Simulation summary

Formula  Space group  System  Method  Remark  Result  measured
In₂BiF  P4/nmm  Se_{Bi}, 12.5% Se doping  PBE+D3(BJ)  -  a-axis lattice constant 4.080 Å; cell length c 12.06 Å; average nearest-neighbor distance at the 5-coordinate dopant site 2.899 Å; relative change in mean atomic volume -1.050 %  -
wurtzite MgTe  P6₃mc  (10-10) surface, 7.9 Å thin film  r²SCAN  -  ionization potential (IP) 6.15 eV  -
ZrSiC2  R3m  (11-20) surface, 4.9 Å film  r²SCAN  -  mean nearest-neighbour distance 1.930 Å; distance between the top and bottom atomic planes of the slab 3.609 Å; minimum interatomic distance 1.806 Å  -
RhCd₂  P4/mmm  Rh_{Cd}×, Cd-rich chemical potentials, 24 atoms per supercell, biaxial ε_∥ = -0.8% in (001)  LDA  doubtful: it includes the strain energy of another functional's geometry  ΔE_f 2.32 eV  -
TiTaC₂  R-3m  N_{C}, 1 of 14 replaced  GGA-PBE  -  substitution energy E_sub -1.22 eV  -
WMo  Cmmm  (010) surface, 6.7 Å film  LDA  -  D(E) averaged from about 0.2 eV below to about 0.2 eV above E_F 0.825 states/eV per atom  -
Ga₂NP  R3m  (11-20) surface, 5.3 Å thin film  vdW-DF-cx  -  computed minimum direct band gap 0.697 eV  -
Ba₄TiNbSn₂O₁₂  I4/mmm  -  MACE-MPA-0 (machine-learned potential)  -  aggregate shear-wave velocity V_S 3.635 km/s; elastic-constant Debye temperature T_D 493.8 K  -
Al6P2NAs3  P31m  -  GFN1-xTB (tight binding)  -  Hill shear modulus 31.59 GPa; VRH-averaged elastic modulus E 82.50 GPa; highest Γ-point phonon frequency of the simulation cell 459.0 cm⁻¹; VRH Poisson's ratio 0.306; Vickers hardness (empirical model) 4.770 GPa; isotropic aggregate V_P 5.881 km/s  -
Li₂LuCl₅  I4/m  (100) surface, 12.1 Å thin film  GGA-PBE  -  ionization potential (IP) 7.24 eV  -
CdGePAs  R3m  (11-20) surface, 6.2 Å thin film  GGA-PBEsol  -  work function 5.10 eV  -
InAlO3  P63/mmc  (10-10) surface, 11.3 Å film  GGA-PBEsol  -  surface energy γ 1.08 J m⁻²  -
VW₂  Fmmm  -  GGA-PBEsol  -  a-axis lattice constant 3.098 Å; b 4.428 Å; cell length c 12.97 Å; density ρ 15.63 g cm⁻³; mean nearest-neighbour distance 2.626 Å; minimum interatomic distance 2.626 Å  -
Sc₄MgZnO₈  F-43m  -  MACE-MPA-0 (machine-learned potential)  -  B_0 149 GPa  -
3C-SiC  F-43m  neutral Si vacancy, 32-atom cell, Si-rich  GGA-PBEsol  -  ΔE_f 8.13 eV  -
Ca₆N₂BiSb  Fm-3m  -  HSE06@PBE  -  computed band gap 1.33 eV  -
filled skutterudite LaOs₄As₁₂  -  v_{Os}×, 34-atom supercell, referenced to the pure elements  PET-MAD-S 1.6 (machine-learned potential)  -  ΔE_f 3.01 eV  -
HfZrO₄  Pmmn  Zr_{Hf}×, 48-atom supercell  GGA-PBEsol  -  computed widest DOS gap near the Fermi level E_F 4.070 eV; computed energy gap between occupied and unoccupied states 4.070 eV  -
BaSr  Pm-3m  -  GGA-PBE  -  B_0 10 GPa  -
Mg₂SeTe  Pmn2₁  Se_{Te}×, 32-atom supercell, referenced to the pure elements  r²SCAN  -  ΔE_f -0.84 eV  -
YNbO4  P21  neutral Nb vacancy, 24-atom cell  GGA-PBEsol  doubtful  net spin magnetisation per cell 3 μ_B; largest atomic spin magnetic moment 0.383 μ_B  -
BaSrTi₂O₆  Cm  -  GGA-PBE  -  computed widest DOS gap near the Fermi level E_F 2.021 eV; computed energy gap between occupied and unoccupied states 2.021 eV  Ba0.5Sr0.5TiO3 (alloy, Pm-3m): optical gap 3.96 eV (film)
GeSi11  Cm  neutral Si vacancy (site 3 of 11), 36-atom cell  GGA-PBEsol  doubtful  net spin magnetisation per cell 0.498 μ_B; largest atomic spin magnetic moment 0.084 μ_B  -
VNbO₄  Imm2  (100) surface, 3.9 Å thin film  GGA-PBEsol  -  electron affinity (EA) 3.96 eV  -